Calculated properties

the reaction SiH3Cl* → SiH2Cl* + H* on Si-terminated tetragonal MoSi2(112) precovered with 9.7 CO per nm², 1.24 nm² cell / RPBE//rev-vdW-DF2 (remark: the layer has a lower arrangement that the search missed; the surface itself rearranges; counts from the reactant's rearranged layer; the top may be too high, as its layer is in a higher form than the reactant's; may include a further rebuilding of the surface; the top lies below the separated reactants or products) / saddle-point energy with respect to the gaseous reactant 2.01 eV / change in transition-state energy from the clean surface, with both energies relative to the gas 1.53 eV
a-InGaZnO₄ surface at a coverage of 6.9 OH/nm², band of the O-H stretch of OH bonded to Ga (one mode per cell) at the reacting site after the step O-H* + O-AlCl2* → (O)2AlCl* + HCl (earlier: AlCl3 monomer binds at O-H and loses Cl as HCl), computational cell 1.2 nm² in area / DFT (PBEsol) (remark: one small patch, and a learned potential made the glass; other bonds also changed, which the equation doesn't show; the product may have lower forms) / d_avg of the bonds involved in the stretching mode 0.971 Å
TaSi2 [P6222], (0001) surface, C40 structure, 19.7 Å slab, relaxed in the 1×1 cell, cut between atomic planes 2.19 Å apart, with Ta and Si outermost on both sides / r2SCAN meta-GGA / workfunction 4.2 eV; vs measured: TaSi2 (P6222): work function 4.71 eV (298 K)
amorphous In-Ga-Zn oxide (In:Ga:Zn = 2:3:1), Ga atom (bonded to 4 O at 1.82 to 1.85 Å), defect-free, quenched sample 4 / r2SCAN meta-GGA (remark: such values missed their lab check; a learned potential made the glass) / C_Q(⁷¹Ga) -5.4 MHz / quadrupolar asymmetry 0.83
α-cristobalite SiO2(101) with 4.9 single silanols per nm², band of the bend of CH bonded to two C and Hf (mixed with the C-C stretch of CH bonded to two C and Hf; the 3rd highest in wavenumber of 7 such; 3 modes per cell) at the reacting site after the step O-H* + Hf(MeCp)2Me(OMe) → O-Hf(MeCp)Me(OMe)* + MeCpH, 1.6 nm² cell / rev-vdW-DF2 (remark: such values missed their lab check in r2SCAN+rVV10; the product may have lower forms) / intensity-weighted ⟨ν̃_harm⟩ 1045 1/cm
diamond cubic Si [Fd-3m], Au on Si's site next to S on Si's site, charge +1, spin 1, about C3v symmetry, nucleus: Si with 4 Si at 2.35 to 2.36 Å, 5.9 Å from the atom with the most spin, mean of 3 alike / r2SCAN on HSE06 geometries (remark: the ground state is unsure; the isotropic part lacks core polarization) / isotropic part of the ²⁹Si hyperfine tensor -6.76 MHz / b(²⁹Si) (A∥ = a + 2b) -1.45 MHz
gaseous Cu(acac)(NCMe), name: (acetonitrile)(acetylacetonato)copper / B2GP-PLYP-D3(BJ)//ωB97X-D3(BJ) (remark: not checked against measurements; the ion may have a lower form) / adiabatic electron affinity (rearranged anion) -0.07 eV
HfZrO₄ [No. 7], point defect Ta_{Hf}, polar orthorhombic phase, Hf and Zr in alternate (001) planes, charge -2, spin 1/2, about C1 symmetry, nucleus: Hf with 7 O at 2.06 to 2.44 Å, 3.13 Å from the atom with the most spin / HSE06 hybrid DFT (remark: this charge is never the stable one) / net spin within the atom's Voronoi cell 0.073 electrons / PAW-sphere s spin population of the atom 0.001 electrons / net p-electron spin within the atom's projector augmented-wave sphere 0.002 electrons / d-projected spin magnetization within the atom's PAW sphere 0.045 electrons
non-crystalline Al₃O₃N, reaction Al-N + H2 → Al-H + H-N of one molecule with one Al-N bond, avg. over 3 typical bond sites / PBE0-D3(BJ) on r2SCAN+rVV10 geometries (remark: barely checked against measurements; a learned potential made the glass; probably about 0.2 eV too low, to judge by coupled cluster on molecules; the search is unsure in glasses with a metal; at some sites the attacked bond doesn't fully break) / reaction barrier measured from the free molecule and the empty glass 2.61 eV
bare Cu(111) slab, surface Cu atom (bonded to 9 Cu, and to Cl of the adsorbate; level with the adsorbate-free surface's top heavy atom; one of 8 alike) beside the adsorbed product of the step MoCl4* → MoCl3* + Cl* (earlier: MoCl5 dissociates at its bond to Cl), areal coverage of 1.14 per square nanometer / PBEsol ΔSCF on r2SCAN+rVV10 geometries (remark: its lab check passed, but had no case like this; the product may have lower forms) / EB(Cu 2p3/2) (EF = 0, calibrated to one experimental line) 932.62 eV / ΔBE(Cu 2p3/2) vs. the substrate peak -0.19 eV
aqueous Si-N bond scission in Si(NH₂)₃-NHSi(OH)₃ (a cluster representing silicon nitride) by HF in the presence of H₃O⁺, 3 additional explicit water molecules, 1 M preassociated etchant, associative pathway / B3LYP-D4/C-PCM (remark: this method missed its lab check; probably overstates the barrier, as another protonated group would leave first; ωB97M-V's Si-N barriers are far below those from measured etch rates) / free energy rise between the two structures that determine the ωB97M-V barrier (25 °C) 47.2 kJ mol⁻¹
V_Ga near the HfO₂/GaAs(110) interface, 5.0 Å from interface 2 on the GaAs side, lower GaAs (110) abutting HfO₂, 4×As coordination / HSE06 hybrid DFT (remark: one site in one model; the defect moves or rebonds away from this site) / integrated spin density in charge state +1 0.00 Bohr magnetons / shortest As-As distance across the vacancy in charge state +1 2.48 Å
α-Al2O3 [R-3c], V on Al's site, charge +2, no free-carrier scattering, 1e20 defects/cm³ / r2SCAN + T-matrix and Boltzmann transport (remark: this method missed its lab check on dopants that give free carriers; the defect's scattering is probably a little low) / average rate of phonon scattering by defects at 2 THz 0.49 ns⁻¹ / average rate of phonon scattering by defects at 3 THz 3.1 ns⁻¹ / average rate of phonon scattering by defects at 4 THz 15 ns⁻¹ / average rate of phonon scattering by defects at 6 THz 190 ns⁻¹ / average rate of phonon scattering by defects at 8 THz 150 ns⁻¹ / average rate of phonon scattering by defects at 12 THz 140 ns⁻¹
ZrO₂ (polar orthorhombic, No. 29) doped with La and V on 3.12% and 3.12% of the cation sites respectively, zero pressure, one Zr₃₀LaVO₆₄ SQS / HSE06 on r2SCAN+rVV10 geometries (remark: not checked against measurements) / calculated band-gap energy (counting any defect levels) 3.2 eV
gas-phase [Co(tmeda)Cl₂] + NH₂ ⟶ [Co(CH₃N(CH₃)CH₂CHN(CH₃)CH₃)Cl₂] + NH₃, tmeda: tetramethylethylenediamine / transition-state theory with Eckart tunneling on ωB97M-V//ωB97X-D3(BJ) (remark: not checked against measurements; spin-contaminated) / common logarithm of the limiting high-pressure reaction probability per collision at 100 °C -5.3 / common logarithm of the limiting high-pressure reaction probability per collision at 200 °C -5.2 / common logarithm of the limiting high-pressure reaction probability per collision at 300 °C -5.1 / common logarithm of the limiting high-pressure reaction probability per collision at 400 °C -5.0
gaseous OAc, name: the neutral radical of the acetato ligand / G0W0@ωB97X-D3(BJ)//ωB97X-D3(BJ) (remark: not checked against measurements) / binding energy of occupied level 13, counted from the highest, with levels of like energy grouped 25.2 eV / binding energy of occupied level 14, counted from the highest, with levels of like energy grouped 30.5 eV / binding energy of occupied level 15, counted from the highest, with levels of like energy grouped 31.6 eV / binding energy of occupied level 16, counted from the highest, with levels of like energy grouped 34.0 eV / binding energy of occupied level 17, counted from the highest, with levels of like energy grouped 35.0 eV
In-Zn-O in the amorphous phase (In:Zn at. ratio 1:5), O atom (bonded to 3 In and 1 Zn; 2.94 Å from the defect) at an O vacancy holding two H (charge 0; as two H on metals; the missing O was bonded to 2 In and 2 Zn; nearest metals Zn at 1.9 Å, In at 2.2 Å, In at 2.5 Å, Zn at 2.7 Å and Zn at 3.6 Å) / r2SCAN meta-GGA (remark: such values missed their lab check; a learned potential made the glass) / NQCC C_Q for ¹⁷O 2.49 MHz / quadrupolar asymmetry 0.73
α-Ga2O3 (R-3c) with Si on 6.25% of the Ga sites (2.6×10²¹ cm⁻³), periodic array of neutral dopants, at the undoped r2SCAN lattice, no spin-orbit coupling / TASK on r2SCAN geometries (remark: the same calculation in HSE06 missed its lab check) / calculated Eg(doped) − Eg(undoped), taken between host-like band edges -0.161 eV
amorphous mixed oxide of indium, gallium and zinc in the atomic proportions 4:1:1, In atom (bonded to 6 O; 3.75 Å from the defect) at an O vacancy (charge +2; the missing O was bonded to 2 In and 1 Ga; nearest metals Ga at 2.2 Å, In at 2.3 Å, In at 2.4 Å, Zn at 3.0 Å and In at 3.0 Å) / r2SCAN meta-GGA (remark: not checked against measurements; a learned potential made the glass; includes a lasting rearrangement of the glass; without the cell's charged background, about 0.2 eV higher per unit of positive charge; with the core hole its sign may differ) / initial-state ΔBE(In 1s) vs. the In mean in the defect-free film -0.16 eV / initial-state In 1s core-level shift (CLS) from the same atom's binding energy in the pristine structure 0.01 eV
first transition state in the aqueous oxidation of the Si-Si bond of SiH2(OH)-SiH3 (a cluster model of silicon) by peracetic acid with HF, 3 further explicit waters, etchant at 1 mol/L, its parts already together, multistep oxidation; at this point: Si-O forms and H transfer / B3LYP-D4/C-PCM / d(Si–Si) for the bond to the leaving group 2.355 Å / magnitude of the imaginary frequency ν‡ 136 1/cm / length of the partially formed Si-O bond 2.142 Å / angle between the incoming and leaving groups at the reaction center 83 degrees
Bi_6 cluster on the clean InP(110) surface, most stable configuration found, no reaction with the surface / DFT (PBEsol) (remark: the same calculation in r2SCAN+rVV10 missed its lab check; may include a change of the surface itself) / energy cost of splitting off one atom as an isolated adatom 1.22 eV
decomposition of adsorbed CHN(C)CHCHN to adsorbed CHCHN and adsorbed CHNC on Co/Si-terminated CoSi₂(110) / harmonic transition-state theory on RPBE//rev-vdW-DF2 (remark: the barrier may be far too high, as the path may not begin at the reactant's lowest pose) / log10 of the reverse reaction rate per site in s⁻¹ at unit coverages and 300 °C 2.2
NbC [Fm-3m], Os on C's site / PBEsol on r2SCAN geometries (remark: not checked against measurements; the ideal crystal is unstable in this method) / dissolution energy of Os with bulk Os and diamond as reference states 6.23 eV
EtCp-covered Rh(100), slab area 1.82 × 10⁻¹⁴ cm² per cell / r2SCAN+rVV10//rev-vdW-DF2 (remark: not checked against measurements) / average formation energy per adsorbate with respect to CH₄ and H₂ gases, 0.6 adsorbates/nm² 4.67 eV / average formation energy per adsorbate with respect to CH₄ and H₂ gases, 1.1 adsorbates/nm² 4.70 eV / average formation energy per adsorbate with respect to CH₄ and H₂ gases, 1.7 adsorbates/nm² 4.74 eV / average formation energy per adsorbate with respect to CH₄ and H₂ gases, 2.2 adsorbates/nm² 4.76 eV / average formation energy per adsorbate with respect to CH₄ and H₂ gases, 2.8 adsorbates/nm² 4.87 eV
slab of Ge(111) whose top-layer atoms are each capped with one F, etch step (*Ge)GeF3 + H2O(g) → *GeH + GeF3(OH)(g) (H2O breaking the last Ge-Ge back bond; once the site has reacted with 2 F2), simulation box with 1.25 nm² in-plane area / HSE06-D3(BJ)//r2SCAN+rVV10 (remark: an adsorbed atom starts beneath the surface; its k-points omit Γ, so the gap may be too wide; may include the relief of strain in an etched pit; other bonds change too) / calculated band gap Eg of the thin slab after reaction (surface states included, any gas-phase product removed) 1.85 eV / top of the slab's occupied states relative to vacuum at the end of the step, with any evolved gas removed -7.70 eV / slab LUMO energy vs. vacuum after reaction, with any gas-phase product removed -5.85 eV
HfO2/SiO2 on Si(110), O atom (bonded to 3 Hf at 2.02 to 2.29 Å; 2.5 Å from the defect's centre; 4.5 Å into the amorphous HfO2 from the SiO2/HfO2 interface nearest the channel's lower face) at an O vacancy (charge 0; 4.8 Å into the amorphous HfO2 from the SiO2/HfO2 interface nearest the channel's upper face) in a stack / HSE06 hybrid DFT (remark: one small model of the interface) / ground-state intrinsic atomic orbital (IAO) charge on the oxygen atom -0.76 e
pristine AlN(101̄0), surface N atom (bonded to 3 Al, and to Si of the adsorbate; level with the adsorbate-free surface's top heavy atom; one of 2 alike) beside reacted Si2H6 (split into H4Si2 (on N) and 2 × H (on Al)), areal coverage of 1.08 per square nanometer / r2SCAN ΔSCF on r2SCAN+rVV10 geometries (remark: its lab check passed, but had no case like this; other products may be lower) / EB(N 1s) (adsorbate-free surface E_vac = 0, calibrated to one experimental line) 402.17 eV / ΔBE(N 1s) vs. the substrate peak 1.06 eV / N 1s initial-state shift vs. the substrate line 0.86 eV / final-state relaxation term in BE(N 1s) − BE(substrate N 1s) 0.20 eV
gas-phase product complex Ti(CH₃CH(CH₃)O)3(SiH₃)·SiH₃OCH(CH₃)₂ from the silylation Ti(CH₃CH(CH₃)O)4 + Si₂H₆, multiplicity: singlet / ωB97X-D3(BJ) / Ti-O bond length (bond that breaks during the reaction) 2.15 Å / Ti-O MBO (bond broken on reaction) 0.28 / length of the silicon–silicon bond that breaks during the reaction 4.42 Å / Mayer bond order of the Si-Si bond cleaved in the reaction 0.00 / Ti-Si bond distance (bond that forms during the reaction) 2.56 Å / Mayer bond index of the Ti-Si bond that the reaction creates 0.90
first intermediate in the aqueous cleavage of the Sc-O bond of Sc(OH)F(H₂O)-OSc(OH)₂(H₂O) (a cluster model of Sc₂O₃) by H₂O₂ (keeping its O-O bond), 3 further explicit waters, etchant at 1 mol/L, a path on which the metal first binds the new group; at this point: with the bond whole and a new group other than water on the metal / ωB97M-V/SMD//B3LYP-D4 / Sc–O(leaving group) Wiberg bond index 0.51 / charge of the central Sc in Knizia's intrinsic atomic orbital scheme 1.40 e / leaving O atom charge (IAO) -0.82 e
the reaction Ru(EtCp)2* → Ru(EtCp)* + (EtCp)* on Al-terminated RuAl(100) precovered with 13.6 H per nm², 1.61 nm² cell / harmonic transition-state theory on r2SCAN+rVV10//rev-vdW-DF2 (remark: the same calculation in rev-vdW-DF2 missed its lab check on clean surfaces' barriers; any barrier to entering the layer is left out; DFT didn't follow the whole path; may be too fast, as any rise to the separated fragments isn't counted) / common logarithm of the reaction probability per surface collision from the gas phase at 300 °C, layer blocking not included -3.0
gas-phase dissociation MgCp(iPr) → Mg(iPr) + Cp / r2SCAN-D4//ωB97X-D3(BJ) (remark: not checked against measurements) / bond dissociation energy (BDE) at 0 K 3.41 eV
gas-phase protolysis Co(EtCp)2 + HCl → Co(EtCp)Cl + EtCpH, EtCpH: 1-ethylcyclopentadiene / r2SCAN-D4//ωB97X-D3(BJ) (remark: the same calculation in ωB97M-V missed its lab check on activation energies; part of the path wasn't followed, so the barrier may be higher) / enthalpic barrier on the quartet potential energy surface at 298 K with respect to infinitely separated reactants 80.2 kJ mol⁻¹